{"compound": "protonic defect (H⁺ bound to N) at the 180° domain wall parallel to (21-30) in wurtzite GaN", "system": "IDB* with kinks 2.5 u.c. apart, migration step = shift of the existing kinks, q = +1, A_wall = 87 Å² per defect", "method": "LDA on r²SCAN+rVV10 geometries", "remark": "not checked against measurements; uncorrected for its images' field, which can attract the wall", "E_bind (defect–wall, positive when attractive) [eV]": 0.589, "magnitude of ΔE between the domains on either side of the wall [eV]": 0.000}
{"compound": "S-decorated Σ3(111)/[1-10] coherent twin GB in fcc-Rh", "system": "GB solute coverage = 1.33 atoms nm⁻²", "method": "r2SCAN meta-GGA", "remark": "this method missed its lab check", "most negative segregation energy among the sites, from the most stable site in bulk Rh (negative = attractive) [eV]": -0.08}
{"compound": "bare α-Al2O3(1-102)", "system": "etch step HF(g) → F (on 1 Al) + H (on 1 O) (HF splitting its H-F bond, starting over Al and O), 1.22 nm² cell", "method": "r²SCAN+rVV10", "calculated electronic gap of the starting thin slab model, counting surface states [eV]": 4.76, "calculated thin-slab energy gap with the products still on the surface, taking surface states into account [eV]": 4.71}
{"compound": "non-defect Ga-O bond near the interface of a-InGaZn4O7 covered by a-Al2O3", "system": "0.3 Å into the amorphous InGaZn4O7 from interface 1, total charge 0, reaction: Ga-O + H2 → Ga-H + H-O", "method": "HISS", "remark": "one path at one site in one model; an end point may not be fully relaxed; not checked against measurements", "Ea (forward) [eV]": 1.14}